Simulation summary

Q: What does r2SCAN give for VIr<sub>2</sub> [#141]?
A: The net magnetization is 0.1 μB/atom.

Task: estimate the r2SCAN result for the (0 0 1) facet of Zr<sub>3</sub>FeN [#63].
Answer: surface formation energy 2.0 J m-2

Task: estimate the r2SCAN result for Zr<sub>3</sub>AlN [#63].
Answer: G 98 GPa and tensile modulus 240 GPa

Q: What does r²SCAN+D4 give for Cd(OH)Cl [#164]?
A: The incompressibility is 30 GPa.

Task: estimate the DD-r²SCANH with spin-orbit coupling result for Hf<sub>3</sub>SnO<sub>8</sub> [#3].
Answer: difference between the lowest direct and fundamental band gaps (E<sub>dir</sub> − E<sub>g</sub>) in DD-r2SCANH 0.11 eV

Task: estimate the Boltzmann equation in r²SCAN, with S's mass set to 127.6 result for Zn2TeS [I-42d] (temperature: 300, mass of: S, mass: 127.6).
Answer: off-diagonal share of the phonon thermal conductivity at 300 K from r2SCAN Boltzmann transport with one atomic species assigned a different mass 1.61 %, 4-phonon to total scattering rate ratio τ<sub>4ph</sub>⁻¹/τ<sub>tot</sub>⁻¹ for heat-carrying modes with one element's mass rescaled (phonon BTE, r2SCAN, 300 K) 13.7 %, κ-weighted median phonon MFP at 300 K with mass substitution on one element (Boltzmann transport, r2SCAN meta-GGA) 148.3 nm, lattice thermal conductivity along the a axis at 300 K from the Boltzmann transport equation in r2SCAN with the atomic mass of one element changed 14.24 W/m·K, b-axis lattice thermal conductivity at 300 K (BTE, r2SCAN) with the atomic mass of one element changed 14.24 W/m·K and κ<sub>ph</sub> ∥ c (300 K, phonon BTE, DFT-r2SCAN, modified mass for one element) 14.03 W/m·K

Q: What does MPB, on r²SCAN with the gap of HSE06 give for Mg<sub>2</sub>HgTe<sub>3</sub> [#9]?
A: The min. pitch of two adjacent waveguides operating at 1550 nm is 1519 nm.

Q: What does r2SCAN give for the (1 1 0) facet of Cu<sub>2</sub>BS<sub>3</sub> [#36]?
A: The surface formation energy is 0.3 J m-2.